At the HSE06 + spin-orbit coupling level, p-type carriers in lead(II) metavanadate (No. 12) shows a Seebeck coefficient S at T = 300 K and doping concentration 1e+18 cm⁻³ of 712 μV/K, a Seebeck coefficient S at T = 300 K and doping concentration 1e+19 cm⁻³ of 514 μV/K, a Seebeck coefficient S at T = 300 K and doping concentration 1e+20 cm⁻³ of 315 μV/K and a Seebeck coefficient S at T = 300 K and doping concentration 1e+21 cm⁻³ of 117 μV/K.